Simulation summary

| Formula | Symmetry | Case | Method | Remark | Result |
|---|---|---|---|---|---|
| gas-phase reaction Ti(NEtMe)4 → TiH(NEtMe)3 + MeN=CHMe | - | - | ωB97M(2)//PBE0-D3(BJ) | not checked against measurements | reaction enthalpy at 298 K 171.3 kJ/mol |
| copper–bromine neutral-atom pair in isolation | - | lowest state identified, spin-unrestricted SCF | scalar-relativistic r2SCAN | - | expectation value of S² (0.6 Å apart) 0.00; expectation value of S² (0.7 Å apart) 2.01; expectation value of S² (0.8 Å apart) 0.00; expectation value of S² (0.9 Å apart) 0.00; expectation value of S² (1 Å apart) 0.00; expectation value of S² (1.1 Å apart) 0.00 |
| strontium-doped ZrO2 in the polar Pca2_1 phase, Sr on 3.12% of cation sites with compensating V_O on 1.56% of O sites | - | ε = 0% (biaxial), (001) film, Zr31SrO63 SQS supercell, uniform P reversal, spacer and polar layers trading places | r2SCAN+rVV10 | - | volume per cation site (at the transition state) 34.24 Å³; calculated band gap (at the transition state) 4.17 eV |
| CH3C(C)CH* → CH3CCH* + C* on Al/Ni-terminated NiAl(110) | - | - | harmonic transition-state theory on r2SCAN+rVV10//rev-vdW-DF2 | the same calculation in rev-vdW-DF2 missed its lab check on barriers | log10 of the forward rate constant in s⁻¹ (200 °C) 3.9; log10 of the forward rate constant in s⁻¹ (300 °C) 5.5; log10 of the forward rate constant in s⁻¹ (400 °C) 6.7; log10 of the backward rate constant in s⁻¹ (300 °C, per site at unit coverages) 3.9 |
| P21/c monoclinic phase of Hf0.5Zr0.5O2 with Be dopants at 3.12% of cation sites and charge-neutralizing O vacancies at 1.56% of sites | - | lattice-matched to the polar phase's (111) plane under 0% biaxial strain, own minimum-energy orientation, cation disorder from a single Zr16Hf15BeO63 SQS | LDA | not checked against measurements; the monoclinic phase is strongly distorted | shortest edge of the pseudocubic cell 5.044 Å; middle edge of the pseudocubic cell 5.117 Å; longest edge of the pseudocubic cell 5.303 Å |
| the gas-phase reaction Zn(iPr)2 + H2O → Zn(iPr)(OH) + C3H8 | - | - | PBE0-D3(BJ) | not checked against measurements | reaction enthalpy at 298 K -80.8 kJ/mol; reaction entropy at 298 K and 1 bar 23 J/(mol K) |
| BeCu | Pm-3m | structure optimized with r2SCAN | r²SCAN | - | mean Fermi velocity 12.3 ×10⁵ m/s |
| clean (111) surface of copper | - | Cl atom (in Cl5Si2; bonded to Si; Cl-Si 2.07 Å) of reacted Si2Cl6 (split into Cl5Si2 (on Cu) and Cl (on Cu)), adsorption density 1.14 nm⁻² | r2SCAN+rVV10 | other products may be lower | height above the adsorbate-free surface's top heavy atom 2.8 Å |
| antipolar orthorhombic (Pbca) HfO2 with Zr on 25% of the cation sites, with the dopants filling adjacent cation planes in turn, normal to the polar phase's a axis | - | no applied stress or strain, modeled with a Hf24Zr8O64 cell | r²SCAN | - | calculated band gap (counting any defect levels) 4.62 eV |
| CH3CH2CH2CH2/Pt(111) adsorption system | - | - | r2SCAN+rVV10//rev-vdW-DF2 | the same calculation in rev-vdW-DF2 missed its lab check | formation energy (against CH4(g) and H2(g)) 1.84 eV |
| bare W(100) slab | - | one impact of a neutral 15 eV He atom, incident along the normal, on a line that passes 1.29 Å from W at the top and 1.64 Å from W at the top, slab at 0 K, at the moment of the greatest force on the projectile | r²SCAN | not checked against measurements; one trajectory, not a mean | potential energy (relative to the slab at rest and the projectile far away) 11.53 eV |
| antipolar orthorhombic (Pbca) ZrO2 | - | clamped to the polar phase's (111) plane at -1% biaxial strain, in its own lowest orientation | LDA | not checked against measurements | energy relative to the polar Pca21 film -15.9 meV per formula unit |
| molybdenum | Im-3m | Ru substituting for Mo at the unstable stacking fault for 1/2[11-1] slip on (112) | r²SCAN | not checked against measurements | segregation energy (on the site nearest the fault plane, negative if bound) -0.683 eV |
| bare ruthenium(0001) | - | reaction [C7H5O]* + HfCp(NMe2)3 → NMe2* + [C7H5O]Hf(C5H5)(NMe2)2* (HfCp(NMe2)3 = (cyclopentadienyl)tris(dimethylamido)hafnium) at a full inhibitor layer of benzaldehyde (bound by benzaldehyde → C7H5O* + ½ H2; 2.5 per nm²), less one molecule per cell,, 1.57 nm² slab cell, gas phase at 10 Pa | transition-state theory on optB88-vdW//r2SCAN+rVV10 | not checked against measurements; an unconfirmed saddle; the product can fall back, so it assumes a further step that takes 1 s; with estimated vibrations | log10 of the net rate per site in s⁻¹, ignoring competing reactions (150 °C) -8.3; log10 of the net rate per site in s⁻¹, ignoring competing reactions (250 °C) -8.0; log10 of the net rate per site in s⁻¹, ignoring competing reactions (350 °C) -8.5 |
| c-boron nitride | - | Al_B center | r²SCAN | - | distance from the Al atom to its nearest neighbour, N (charge 0) 1.73 Å; displacement of the Al atom from the lattice site (charge 0) 0.00 Å |
| HfSiO4 | I41/amd | Nb on Hf's site | HSE | less sure for a partly filled d or f shell; the host's gap may be too narrow; this method missed its lab check | transition level above valence band (+1/0) 3.81 eV; transition level below conduction band (+1/0) 3.41 eV; transition level above valence band (0/-1) 5.51 eV; transition level below conduction band (0/-1) 1.71 eV |
| amorphous In-Ga-Zn oxide (In:Ga:Zn = 3:1:1) | - | O atom (bonded to 3 In and 1 Ga; 3.89 Å from the defect) at an O vacancy holding two H (charge 0; as two H on metals; the missing O was bonded to 2 In and 2 Zn; nearest metals Zn at 1.9 Å, In at 2.2 Å, Zn at 2.5 Å, In at 2.5 Å and Zn at 3.0 Å) | r²SCAN | such values missed their lab check; a learned potential made the glass | quadrupole coupling C_Q of ¹⁷O -3.37 MHz; field-gradient asymmetry η 0.45 |
| CH3O-covered Al/Co-terminated CoAl(110) | - | A = 0.91 nm² | optB88-vdW//rev-vdW-DF2 | not checked against measurements | mean formation energy per adsorbate (1.1 per nm², against CH4(g), H2O(g) and H2(g)) -0.08 eV; mean formation energy per adsorbate (2.2 per nm², against CH4(g), H2O(g) and H2(g)) -0.10 eV; mean formation energy per adsorbate (4.4 per nm², against CH4(g), H2O(g) and H2(g)) -0.07 eV; mean formation energy per adsorbate (6.6 per nm², against CH4(g), H2O(g) and H2(g)) 0.01 eV; mean formation energy per adsorbate (7.7 per nm², against CH4(g), H2O(g) and H2(g)) 0.05 eV; mean formation energy per adsorbate (8.8 per nm², against CH4(g), H2O(g) and H2(g)) 0.10 eV |
| bare (10-10)-oriented AlN substrate | - | etch step Br2(g) → Br (on 1 Al and 1 N) + Br (on 1 Al) (Br2 breaking its Br-Br bond), in-plane cell area of 0.93 nm² | r2SCAN+rVV10 | - | change in the cell's outward dipole (with the products adsorbed, from the surface before the step) -0.22 e Å |
| β-trisilicon tetranitride | - | Nb_Si center, most stable configuration of each charge state | HSE | the supercell may bias an open shell's anisotropy; not checked against measurements | lowest principal value of the elastic dipole (positive if it expands the crystal) (charge 0) 10.2 eV; middle principal value of the elastic dipole (positive if it expands the crystal) (charge 0) 18.1 eV; highest principal value of the elastic dipole (positive if it expands the crystal) (charge 0) 22.6 eV |
| amorphous mixed oxide of indium, gallium and zinc in the atomic proportions 4:1:1 | - | In atom (bonded to 5 O and 1 H; to 6 O without the defect; 2.32 Å from the defect) at interstitial H (charge -1; as H on metal; nearest metals Zn at 1.7 Å, In at 2.3 Å, In at 2.4 Å, In at 2.5 Å and In at 3.0 Å) | HSE06 on r2SCAN geometries | such values missed their lab check, which had only other elements; a learned potential made the glass; usually not the lowest form at this charge; includes a lasting rearrangement of the glass | quadrupole coupling C_Q of ¹¹⁵In 205 MHz |
| ZnInGaO4 | R3m | Y on Ga's site, ordered model, neutral | HSE06 (partly with r2SCAN force constants) + T-matrix | not checked against measurements; the real, disordered material conducts heat much less well | resonant phonon-scattering frequency 2.5 THz |
| tetragonal (P42/nmc) Hf0.5Zr0.5O2 with Ge on 6.25% of the cation sites and Ti on 6.25% of the cation sites | - | stress-free, one quasi-random Hf14Zr14Ge2Ti2O64 cell | HSE | the same calculation in r2SCAN+rVV10 missed its lab check; the tetragonal cell is distorted, and is tetragonal only on average; the cell is held, and may deform if free; functionals disagree widely | mean static permittivity (at fixed strain) 22.6; lowest principal static permittivity (at fixed strain) 16.8; middle principal static permittivity (at fixed strain) 24.6; highest principal static permittivity (at fixed strain) 26.5 |
| MeOH adsorbed on bare NiSi(010), in the setting Pnma, whose b is the shortest axis | - | molecular adsorbate, areal density 0.89 nm⁻² | r2SCAN+rVV10 | the thin slab distorts; the surface is metastable, as it has a lower form | net Bader charge on the adsorbate -0.14 e; work function change on adsorption -0.72 eV |